Simulation summary

## 2 H added to a regular Si-Si bond near the interface of SiO$_{2}$ on Si-strained Si$_{0.75}$Ge$_{0.25}$(001), 1.5 Å into the Si0.75Ge0.25 from interface 1
HISS results
remark: one site in one model; one charge is only metastable; includes a wider rearrangement of the stack; its depth differs with its charge; the same calculation in HSE06 missed its lab check
thermodynamic charge-state transition energy (+1/0) from the valence band top of Si$_{0.75}$Ge$_{0.25}$: -0.11 eV